Computed values

We ran hybrid DFT (HSE06) on cubic niobium stannide (uniaxially strained by -0.8% along [001]) and found that its theoretical Eg is 0.00 eV. In the lab, unstrained Nb3Sn (A15, Pm-3n) shows a band gap of 0 eV (a metal, no gap).

We ran hybrid DFT (HSE06) on Ca₄H₆BrCl (space group C2/m) (under biaxial strain of -0.75% in the (010) plane) and found that its theoretical Eg is 2.59 eV.

When intermetallic IrPdCuAl (space group F4̄3m) (uniaxially strained by +1% along [110]) is calculated with hybrid DFT (HSE06), the theoretical Eg is 0.00 eV.

We ran DD-RSH-CAM on La2O2Te (space group I4/mmm) (+0.75% uniaxial strain along [110]) and found that its theoretical Eg is 2.90 eV.

When RbKLi₂Te₂ (rubidium potassium lithium telluride) (space group P4mm) is calculated with r2SCAN+D3(BJ), the theoretical Eg is 2.93 eV.

When AcAgOS (space group P4/nmm) (fixed AcAgOSe cell) is calculated with hybrid DFT (HSE06), the theoretical Eg is 2.02 eV.

We ran hybrid DFT (HSE06) on intermetallic ZrAuGa (space group F4̄3m) (uniaxially strained by -0.75% along [001]) and found that its theoretical Eg is 0.89 eV.

We ran PBE0 on Sc2SiGeSe6 (space group R3) (-4.5% biaxial strain in the (0001) plane, other dimensions held) and found that its theoretical Eg is 2.17 eV.

When Pb₄Cd₂Se₅Te (space group P3̄m1) (under biaxial strain of +0.75% in the (0001) plane) is calculated with hybrid DFT (HSE06), the theoretical Eg is 0.81 eV.

When 2H-SiC (space group P63mc) (+4.5% shear strain between [1-100] and [11-20]) is calculated with DFT (PBEsol), the theoretical Eg is 1.92 eV. In the lab, unstrained SiC (2H, P63mc) shows a band gap of 3.2 eV.

We ran DFT (PBEsol) on InGa3Al2N6 (space group P-4m2) and found that its theoretical Eg is 1.48 eV.

We ran hybrid DFT (HSE06) on intermetallic NbRh (space group Pm3̄m) and found that its theoretical Eg is 0.00 eV. Experiment gives NbRh (L1_0, P4/mmm) a band gap of 0 eV (a metal, no gap).